Calculated properties

PBEsol on HSE06 geometries run on alpha-quartz O2Si, B–S complex (B_Si–S_O), charge +2, spin 1/2, about C1 symmetry, nucleus: Si with 3 O at 1.58 to 1.60 Å and 1 S at 2.36 Å, 2.36 Å from the atom with the most spin (remark: the isotropic part lacks core polarization) finished: isotropic ²⁹Si hyperfine coupling a = 19.1 MHz, axial ²⁹Si hyperfine coupling b (A∥ = a + 2b) = 0.62 MHz
PBEsol ΔSCF on r2SCAN+rVV10 geometries run on clean (111) surface of platinum, C atom (bonded to 3 H and C) of intact adsorbed EtOH, coverage 0.94 per nm² (remark: not checked against measurements) finished: core-level C 1s binding-energy shift (relative to C bonded to 3 H and C in gaseous EtOH, after adding the adsorbate-free surface's work function) = -0.94 eV
a mean-field microkinetic model on r2SCAN+rVV10//rev-vdW-DF2 (worse than guessing on published processes) run on thermal ALD of Rh on Rh(111) from Rh(C2H4)2Cp, then CH3CH2OH, doses: 10 Pa for 2 s then 100 Pa for 10 s, with 5 s purges (remark: this model missed its lab check; the model has no sink for the precursor's carbon, so any that stays limits growth; the slab's lower magnetic state isn't used; no growth of Rh, with solid C favoured; that may be false, as this functional puts deposition too far uphill; not yet steady) finished: net Rh growth per cycle (200 °C) = 0.00 atoms/nm²
HSE06 on r2SCAN geometries run on amorphous indium gallium zinc oxide with an atomic ratio of In:Ga:Zn = 1:3:2, H atom (of a hydroxyl; nearest O at 0.983 and 1.80 Å; its O has Zn at 1.95 Å (which has 5 O), In at 2.10 Å (6 O)) at interstitial H (charge +1; as a hydroxyl; nearest metals Zn at 2.3 Å, In at 2.6 Å, Ga at 2.8 Å, Zn at 2.9 Å and Ga at 2.9 Å) (remark: such values missed their lab check, which had only other elements; a learned potential made the glass; includes a lasting rearrangement of the glass) finished: quadrupole coupling C_Q of ²H = 0.237 MHz, field-gradient asymmetry η = 0.09
r2SCAN+rVV10 run on single Al adatom at a B-type step on Al(111) with 50% Ni in the edge row, at every other site (remark: this method missed its lab check on metal adatoms; the clean slab's structure differs between functionals; the added element's arrangement is assumed; one such structure, met by chance) finished: adsorption energy from the free atom, once it has entered or rearranged the surface = -3.772 eV
RPBE//rev-vdW-DF2 run on cyclo[CH(CH3)CH2N(CH3)2SiO] adsorbed on Ni(111) (remark: the same calculation in rev-vdW-DF2 missed its lab check) finished: formation energy (against CH4(g), NH3(g), SiH4(g), H2O(g) and H2(g)) = 4.16 eV
transition-state theory on PBEsol with r2SCAN+rVV10's prefactor run on single Mg adatom at a type-A step edge (square microfacet) of Ir(111) (remark: the same calculation in r2SCAN+rVV10 missed its lab check on barriers) finished: rate per path of descending the step by a hop (25 °C) = 2.1e+09 s⁻¹, rate per path of descending the step by a hop (100 °C) = 8.8e+09 s⁻¹, rate per path of descending the step by a hop (250 °C) = 4.6e+10 s⁻¹, rate per path of descending the step by a hop (400 °C) = 1.2e+11 s⁻¹
ωB97M-V/SMD//B3LYP-D4 run on aq. Br2 oxidation of In(OH)2(H2O)-PH2 (In-P bond, InP cluster model), 3 further explicit waters, etchant at 1 mol/L, multistep oxidation (remark: this method missed its lab check; includes the metal's uptake of water; the metal may hold too few waters) finished: Gibbs energy of the reactant complex relative to the separated reactants (25 °C) = 9.1 kJ/mol, Gibbs energy of the first intermediate relative to the separated reactants (with the bond whole and no new group other than water on the metal after the oxidant has split, 25 °C) = -161.0 kJ/mol, Gibbs energy of the second intermediate relative to the separated reactants (with the bond whole and no new group other than water on the metal after the oxidant has split, 25 °C) = -170.9 kJ/mol, Gibbs energy of the third transition state relative to the separated reactants (In-P breaks, 25 °C) = -164.8 kJ/mol, Gibbs energy of the product complex relative to the separated reactants (25 °C) = -286.9 kJ/mol
LC-ωPBE-D3(BJ)/SMD//B3LYP-D4 run on the aqueous cleavage of the Ge-Ge bond of GeH2(GeH3)-GeH3 (a cluster model of germanium) by HF2⁻, 6 further explicit waters, etchant at 1 mol/L, direct path with no adduct (remark: this method missed its lab check) finished: Gibbs energy of the reactant complex relative to the separated reactants (25 °C) = 24.6 kJ/mol, Gibbs energy of the intermediate relative to the separated reactants (with the bond broken and a new group on the center, 25 °C) = 166.2 kJ/mol, Gibbs energy of the second transition state relative to the separated reactants (H transfer, 25 °C) = 157.3 kJ/mol, Gibbs energy of the product complex relative to the separated reactants (25 °C) = 35.8 kJ/mol
LAK run on Cl_O in the TiN(001)/m-HfO2(010)/TiN(001) stack with 3.7 excess O per nm², 10.2 Å from the electrode's outer plane at interface 1, in the monoclinic HfO2, at a site bonded to 3 Hf, 9.4×10¹³ per cm² (remark: one site in one model) finished: charge state at the electrode's Fermi level = 1 e, number of Bader electrons that the electrode gains from the defect = 0.63, Bader charge of the Cl atom = -0.71 e
B2GP-PLYP-D3(BJ)//ωB97X-D3(BJ) run on gas-phase dissociative ionization e⁻ + Ni(allyl)(hfac) → Ni(hfac) + allyl⁺ + 2 e⁻, hfac: hexafluoroacetylacetonato (remark: not checked against measurements) finished: thermochemical threshold energy at 0 K = 10.38 eV
r2SCAN run on cubic Y2O3 (space group Ia-3), F on O's site next to Hf on Y's site, charge 0, on the Y site with 6 O at 2.25 to 2.33 Å (remark: such values missed their lab check, which had only other elements) finished: initial-state Y 3d binding-energy shift from the perfect crystal (one atom 2.1 Å from the defect's centre) = 0.20 eV, initial-state Y 3d binding-energy shift from the perfect crystal (one atom 2.4 Å from the defect's centre) = 0.19 eV, initial-state Y 3d binding-energy shift from the perfect crystal (one atom 2.9 Å from the defect's centre) = 0.09 eV, initial-state Y 3d binding-energy shift from the perfect crystal (one atom 3.7 Å from the defect's centre) = 0.14 eV, initial-state Y 3d binding-energy shift from the perfect crystal (one atom 4.5 Å from the defect's centre) = 0.11 eV
PBEsol run on O diffusion along the coincidence interface of Rh(111) with TiN(001), matched at 16:11 surface cells, rotated by 4.3°, TiN strained by 2.4% and -0.8% (remark: the same calculation in r2SCAN missed its lab check; an idealized interface) finished: energy of the substitutional O above the most stable state of O there = 0.00 eV, energy of the interstitial O above the most stable state of O there = 0.09 eV
r2SCAN+rVV10 in VASP run on HNMe2 adsorbed on fluorinated anatase TiO2(001), with 4.7 terminal F per nm², coverage 0.78 per nm², intact (remark: not checked against measurements; the real surface's reconstruction is left out) finished: adsorption energy (negative if bound) = -1.63 eV
r2SCAN run on AlN (space group P6_3mc), (10-10) cleavage with C replacing N atoms at the fracture plane, wurtzite structure, 1.62 C per nm² or 1 per 4 primitive cells of the plane, neutral cell, cut between atomic planes 1.79 Å apart, with Al and N outermost on both sides (remark: not checked against measurements; may depend on the slab's thickness) finished: change in the relaxed work of separation per C atom (its segregation energy from the crystal to the new surface, negative if it embrittles) = -0.78 eV, relative change in the relaxed work of separation (from the pure crystal's) = -4.2 %, relaxed work of separation (both faces together) = 4.64 J/m²
harmonic transition-state theory on r2SCAN+rVV10//rev-vdW-DF2 run on the reaction CH3CH2I* → C2H5* + I* on Mo(110) precovered with 10.7 F per nm², 1.12 nm² cell (remark: the same calculation in rev-vdW-DF2 missed its lab check on clean surfaces' barriers; the layer rearranges into a higher form than its reference, and a lower one may exist; the layer has a lower arrangement that the search missed; further bonds break past the saddle) finished: log10 of the backward rate constant in s⁻¹ (300 °C, per site at unit coverages) = -3.6